crystal & space group & theory & remark & result \\
\hline
FeRh$_{4}$Zn$_{2}$Sn & P4/mmm, no. 123 & r2SCAN & - & principal component of the electric field gradient at the iron site 0.39 ×10²¹ V/m²; electric field gradient asymmetry η at the iron nucleus 0.00; principal component of the electric field gradient at the rhodium site 0.66 ×10²¹ V/m²; electric field gradient asymmetry η at the rhodium nucleus 0.55; principal component of the electric field gradient at the tin site 0.54 ×10²¹ V/m²; electric field gradient asymmetry η at the tin nucleus 0.00 \\
Li$_{3}$CuFe$_{2}$O$_{6}$ & C2/m, no. 12 & r2SCAN+U shifted to the HSE06 gap & - & index of refraction at 589 nm for light polarized 38° from the c-axis 2.35; b-axis refractive index at 589 nm 2.57; n(589 nm) at 52° from the a axis 2.57 \\
Ba$_{2}$Sr$_{2}$Pt & C2/m, no. 12 & r2SCAN+rVV10 & - & elastic stiffness constant C$_{44}$ 8.0 GPa; elastic stiffness constant C$_{55}$ 2.7 GPa; elastic stiffness constant C$_{66}$ 8.2 GPa; elastic stiffness constant C$_{15}$ 3.3 GPa; elastic stiffness constant C$_{25}$ -3.3 GPa; elastic stiffness constant C$_{35}$ 0.6 GPa \\
La$_{2}$FeGaO$_{6}$ & P2$_{1}$/c, no. 14 & r2SCAN+U & - & ratio of bulk to shear moduli (K/G) 2.06; longitudinal acoustic velocity 6.52 km/s; shear wave velocity 3.54 km/s; v$_{m}$ 3.95 km/s; θ$_{Debye}$ 513 K; minimum lattice thermal conductivity 1.4 W/(m·K) \\
SrAg$_{6}$F$_{8}$ & R-3, no. 148 & r2SCAN & - & slope of E$_{g}$ versus pressure 1.0 meV/GPa; computed V(dE_g/dV) -0.06 eV; computed slope of the minimum direct gap vs. ln(V/V$_{0}$) -0.62 eV; hydrostatic bulk modulus 60.6 GPa \\
LaCrGa$_{5}$ & P4/mmm, no. 123 & r2SCAN & - & principal component of the electric field gradient at the lanthanum site -4.85 ×10²¹ V/m²; electric field gradient asymmetry η at the lanthanum nucleus 0.00; absolute value of the nuclear quadrupole coupling constant of lanthanum 24.2 MHz; highest NQR transition frequency for La 5.18 MHz; principal component of the electric field gradient at the chromium site -1.01 ×10²¹ V/m²; electric field gradient asymmetry η at the chromium nucleus 0.00 \\
CuAsTe & C2/m & r2SCAN & - & bare Drude plasma energy 2.93 eV; minimum unscreened plasma energy over polarizations 1.54 eV; lowest plasmon energy 16.49 eV; opaque-surface solar absorptance α$_{sol}$ 52 %; VLT (10 nm film) 33 %; width of the energy range where the principal components of Re ε differ in sign 0.32 eV \\
Na$_{4}$Ce$_{3}$ThS$_{8}$ & R-3m, no. 166 & r2SCAN & - & cell volume per atom 24.7 Å3/atom \\
Ca$_{3}$Ag$_{4}$Ge$_{4}$ & Immm, no. 71 & r2SCAN & - & reflectance (λ = 450 nm) 44 %; reflectance (λ = 550 nm) 33 %; reflectance (λ = 633 nm) 32 %; reflectance (λ = 650 nm) 33 % \\
Ta3W & Immm & r2SCAN & - & lightness in the CIE L*a*b* color space 75; redness (a*) 1; b* (CIELAB color) 0.00; CIELAB chroma C* 1 \\
Ba$_{2}$Zn$_{5}$Ga$_{3}$ & P-4m2, no. 115 & r2SCAN & - & ρ × λ (worst axis) 26.8 ×10⁻¹⁶ Ω m² \\
NaAu$_{2}$Sb$_{2}$ & C2/m, no. 12 & r2SCAN+rVV10 & - & ε′(633 nm) 6.1; ε$_{2}$ at 633 nm 17 \\
CuAl & Pm-3m, no. 221 & r2SCAN & elastically unstable & elastic stiffness constant C$_{11}$ 132 GPa; elastic stiffness constant C$_{12}$ 136 GPa; elastic stiffness constant C$_{44}$ 59.8 GPa \\
Sc$_{3}$Au$_{4}$Al$_{7}$ & C2/m, no. 12 & r2SCAN & - & ε$_{2}$^inter(3 eV) 16; ε$_{2}$^inter(5 eV) 8.5 \\
HfNb & Imma, no. 74 & r2SCAN & - & lightness in the CIE L*a*b* color space 77; redness (a*) 4; b* (CIELAB color) 2; CIELAB chroma C* 5 \\
Pb4Fe3O8Br & P4/mmm & r2SCAN+U & - & per-atom electron population of the occupied Pb(6s) states 1.9; lead 6s band centre (filled states only, valence band top at zero) -6.18 eV; per-atom electron population of the occupied Pb(6p) states 1.0; lead 6p band centre (filled states only, valence band top at zero) -3.29 eV; per-atom electron population of the occupied Fe(3d) states 5.7; iron 3d band centre (filled states only, valence band top at zero) -5.78 eV \\